Relaxed structures from a DFT study of the reaction N-H* + Si(OMe)4 → N-Si(OMe)3* + MeOH (first ligand exchange) on β-Si3N4(0001) with 6.0 NH2 and 6.0 NH per nm²

They can include metastable forms, forms that only their symmetry keeps from distorting, and reference structures, such as a clean host or a free molecule. Many lattices were held, and may come from another functional. Learned potentials proposed many of the starting structures, and made any amorphous part.

A slab (3 C, 53 H, 69 N, 3 O and 46 Si atoms), relaxed in r2SCAN+rVV10 with the first 60 atoms held:
174
Lattice="13.1581 0 0 -6.5791 11.3953 0 0 0 27.5" pbc="T T F"
H 10.907 0.976 6
H 6.859 1.361 6
H 1.971 1.461 6
H 4.328 4.775 6
H 0.28 5.159 6
H 8.55 5.26 6
H -2.251 8.573 6
H 6.859 8.958 6
H 1.971 9.058 6
H 4.546 1.866 6.36
H -0.657 2.727 6.36
H 9.269 3.005 6.359
H -2.033 5.664 6.36
H 5.922 6.525 6.36
H 2.689 6.803 6.359
H 4.546 9.463 6.36
H -0.657 10.323 6.36
H -3.89 10.602 6.359
N 8.772 0 7.197
Si 10.487 0.212 7.197
Si 7.731 1.379 7.197
Si 1.52 2.207 7.197
N -0.203 2.392 7.197
N 4.609 2.426 7.197
N 8.752 2.779 7.197
N 2.193 3.798 7.197
Si 3.908 4.011 7.197
Si 1.152 5.177 7.197
Si 8.099 6.006 7.197
N -1.97 6.225 7.197
N 6.376 6.191 7.197
N 2.173 6.577 7.197
N -4.386 7.597 7.197
Si -2.672 7.809 7.197
Si 7.731 8.975 7.197
Si 1.52 9.804 7.197
N -0.203 9.989 7.197
N 4.609 10.023 7.197
N -4.406 10.375 7.197
N 4.386 0 8.649
N 10.985 1.02 8.649
N 1.97 1.372 8.649
N 6.783 1.406 8.649
Si 5.059 1.591 8.649
Si -1.152 2.42 8.649
Si 9.251 3.586 8.649
N -2.193 3.799 8.649
N 4.406 4.818 8.649
N 0.203 5.205 8.649
N 8.549 5.171 8.649
Si -1.52 5.389 8.649
Si 5.427 6.218 8.649
Si 2.672 7.384 8.649
N 4.386 7.597 8.649
N -2.173 8.617 8.649
N 1.97 8.969 8.649
N 6.782 9.003 8.649
Si 5.059 9.188 8.649
Si -1.152 10.017 8.649
Si -3.908 11.183 8.649
Si 10.491 0.2 10.101
Si 7.739 1.39 10.102
Si 1.505 2.207 10.101
N -0.219 2.391 10.093
N 4.617 2.414 10.094
N 8.761 2.791 10.092
N 2.193 3.798 10.132
Si 3.914 3.998 10.1
Si 1.159 5.189 10.099
Si 8.086 6.007 10.101
N -1.963 6.212 10.093
N 6.36 6.191 10.094
N 2.183 6.59 10.096
N -4.386 7.598 10.132
Si -2.665 7.798 10.102
Si 7.738 8.988 10.1
Si 1.506 9.803 10.103
N -0.219 9.986 10.095
N 4.616 10.009 10.095
N -4.399 10.389 10.094
N 2.192 11.392 10.131
N 4.388 0.001 11.645
N 10.987 1.002 11.553
N 1.953 1.375 11.554
N 6.797 1.422 11.552
Si 5.081 1.587 11.555
Si -1.166 2.406 11.554
Si 9.245 3.6 11.555
N -2.194 3.798 11.645
N 4.408 4.805 11.555
N 0.215 5.223 11.551
N 8.533 5.175 11.554
Si -1.507 5.385 11.554
Si 5.418 6.208 11.556
Si 2.668 7.397 11.557
N -2.167 8.6 11.556
N 1.948 8.968 11.563
N 6.794 9.017 11.554
Si 5.074 9.188 11.558
Si -1.163 10.006 11.556
Si -3.909 11.199 11.554
N 4.386 7.598 11.655
N -0.157 2.418 12.932
N 4.561 2.454 12.932
N 8.746 2.731 12.935
N -2.016 6.25 12.937
N 6.424 6.221 12.938
N -0.162 10.015 12.939
N 4.558 10.059 12.939
N -4.4 10.321 12.935
Si 10.469 0.241 13.024
Si 7.714 1.372 13.028
Si 1.535 2.205 13.016
Si 3.897 4.02 13.012
Si 1.138 5.151 13.013
Si 8.12 6.005 13.018
N 2.184 6.514 12.951
Si -2.675 7.825 13.02
Si 7.732 8.957 13.009
Si 1.531 9.818 13.018
N 8.764 0.004 13.178
N 2.192 3.796 13.181
N -4.382 7.595 13.179
H 4.164 1.819 13.625
H 9.497 2.68 13.625
H -0.498 3.1 13.612
H -2.447 5.616 13.613
H 2.984 6.385 13.577
H 6.089 6.906 13.616
H 4.174 9.424 13.637
H -3.637 10.267 13.613
H -0.511 10.68 13.629
H 1.91 7.939 14.283
N 10.894 1.154 14.419
N 6.732 1.316 14.423
N 2.092 1.372 14.425
N 4.332 4.935 14.418
N 0.116 5.059 14.401
N 8.68 5.174 14.424
N -2.248 8.724 14.431
N 2.022 8.945 14.436
N 6.723 8.899 14.414
H 1.785 0.415 14.544
H 5.314 5.148 14.536
H -0.557 5.8 14.54
H 6.084 9.675 14.526
H 11.87 1.374 14.559
H 6.055 2.03 14.633
H 8.375 4.219 14.56
H -1.279 8.957 14.6
H 7.025 0.755 15.21
H 10.449 0.808 15.263
H 2.008 1.899 15.284
H 3.925 4.587 15.278
H 0.586 4.808 15.259
H 8.619 5.71 15.28
H -2.71 8.419 15.278
H 7.227 8.715 15.273
Si 2.021 9.485 16.037
H 2.084 6.413 16.081
H 4.75 9.066 16.302
O 0.645 10.337 16.304
O 3.231 10.5 16.468
H 5.265 10.756 16.518
H 0.504 7.077 16.554
C 4.522 10.008 16.812
C 1.553 6.973 16.861
O 2.166 8.23 17.078
H 6 0.069 17.489
C 0.397 10.977 17.552
H 7.743 0.334 17.765
H 1.591 6.405 17.793
H 4.584 9.843 17.892
H 0.379 10.249 18.37
